DFT results

| Crystal | Space group | Case | Functional | Remark | Result |
|---|---|---|---|---|---|
| LaSbO4 | P21/c | - | r²SCAN | without LO-TO splitting | top zone-centre optical mode 707 cm^-1 |
| Pt3ZnO6 | No. 65 | - | HSE06 + SOC | - | carrier concentration n = p in the undoped material at 600 K 5.2e+15 cm^-3; carrier concentration n = p in the undoped material at 900 K 4.1e+17 cm^-3 |
| ScAgCa2Te4 | No. 10 | holes | r2SCAN + SOC | The undoped crystal's own electrons and holes change the coefficient by 10 μV/K or more up to 10¹⁹ per cm³ at 600 K and up to 10²⁰ at 900 K, and the second set's often at heavier doping and lower temperature too. Those values, of which some even have their sign reversed, hang on the gap, and on giving electrons and holes the same relaxation time. r2SCAN usually makes a gap too narrow. HSE06 gives these bands a gap of 0.77 eV | peak τ-scaled power factor σS²/τ at 300 K under the constraint abs(S) ≥ 100 μV K⁻¹ 4.0 ×10¹⁰ W/(m K² s); peak τ-scaled power factor σS²/τ at 600 K under the constraint abs(S) ≥ 100 μV K⁻¹ 11 ×10¹⁰ W/(m K² s) |
| CdCrO4 | Cmcm | - | r²SCAN | - | main Raman peak position 951 cm^-1; area percentage of the strongest Raman peak 35; Raman efficiency dS/dΩ of the most intense line 660 ×10⁻⁹ per cm per sr; sum of the scattering efficiencies of all Raman lines 1900 ×10⁻⁹ per cm per sr; average electronic dielectric constant 3.87 |
| elpasolite GaNaRb2F6 | - | - | r²SCAN | - | rms vibrational amplitude of rubidium along a single axis at T = 0 K 0.048 Å; rms vibrational amplitude of sodium along a single axis at T = 0 K 0.062 Å; rms vibrational amplitude of gallium along a single axis at T = 0 K 0.038 Å; rms vibrational amplitude of fluorine along a single axis at T = 0 K 0.066 Å |
| holmium stannate (Ho2Sn2O7) | No. 227 | calculated at 300 K | r²SCAN | - | κ_L 3.3 W/(m K); monoisotopic lattice thermal conductivity 3.3 W/(m K); lattice thermal conductivity of a polycrystal with 100 nm grains 2.2 W/(m K); lattice heat diffusivity 1.3 mm²/s; ρc_v 2.55 MJ/(m³ K); heat-capacity-weighted anharmonic phonon linewidth as a percentage of frequency 3.9 |
| SnAgTm | No. 186 | holes | r2SCAN + SOC | The undoped crystal's own electrons and holes change the coefficient by 10 μV/K or more up to 10²⁰ per cm³ at 300 K, up to 10²¹ at 600 K and up to 10²¹ at 900 K, and the second set's often at heavier doping and lower temperature too. Those values, of which some even have their sign reversed, hang on the overlap, and on giving electrons and holes the same relaxation time. r2SCAN can close a real gap. In the DFT code and without spin-orbit coupling, HSE06 gives these bands no gap | thermopower at 300 K for a doping level of 1e+18 cm⁻³ -14 μV K⁻¹; thermopower at 300 K for a doping level of 1e+19 cm⁻³ -14 μV K⁻¹; thermopower at 300 K for a doping level of 1e+20 cm⁻³ -14 μV K⁻¹; thermopower at 300 K for a doping level of 1e+21 cm⁻³ 5 μV K⁻¹ |
| SrY2S4 | Pnma | at 600 K | r²SCAN | - | a-axis κ_ph within one 100 nm crystallite 0.73 W/(m K); phonon thermal conductivity in the b direction inside one 100 nm grain 1.7 W/(m K); lattice contribution to the thermal conductivity along c within one grain of size 100 nm 0.96 W/(m K) |